Computed values

According to LDA, CsRbTc2F12 [R-3m] (remark: doubtful: it includes the strain energy of another functional's geometry) has an enthalpy of mixing ΔH_mix from the R-3m end members CsTcF6 and RbTcF6 of 1.517 meV atom⁻¹.